First-principles data

## indium zinc oxide (amorphous, 1 In per 5 Zn), Zn atom (bonded to 4 O at 1.99 to 2.04 Å), defect-free, melt-quenched sample 6
DFT (r2SCAN) results
remark: such values missed their lab check; a learned potential made the glass
⁶⁷Zn C_Q: -12.8 MHz
η (EFG): 0.65

## H2O2/F⁻ oxidation of the Si-Si bond in the silicon cluster model SiH(SiH3)F-SiH3, in water, +3 explicit H2O, [preassociated etchant] = 1 M, stepwise oxidation
DLPNO-CCSD(T)/CBS//B3LYP-D4 plus ωB97M-V/SMD solvation results
remark: this method missed its lab check; no saddle was found, so a constrained structure stands in for it
first transition-state free energy with respect to infinitely separated reactants (silicon–oxygen bond formation and hydrogen transfer, 25 °C): 42.2 kJ/mol

## amorphous phase of In-Ga-Zn-O with 2:3:1 cation stoichiometry, 24 In atoms, defect-free, melt-quenched sample 8
DFT (r2SCAN) results
remark: such values missed their lab check, which had only other elements; a learned potential made the glass
all-site mean magnitude of C_Q (e²qQ/h) for ¹¹⁵In: 202 MHz
site-averaged magnitude of the ¹¹⁵In NMR quadrupolar coupling C_Q (10 sites with 5 O in the first coordination shell): 226 MHz
site-averaged magnitude of the ¹¹⁵In NMR quadrupolar coupling C_Q (13 sites with 6 O in the first coordination shell): 188 MHz

## CoSi2 (No. 225), Zn replacing Si (Zn_Si), chemical potentials bounded by the elemental phases or spontaneous vacancy formation, competing compounds not considered
RPBE on r2SCAN geometries results
remark: not checked against measurements
heat of solution of bulk zinc at the Co-rich limit: 0.60 eV
heat of solution of bulk zinc at the Si-rich limit: 1.21 eV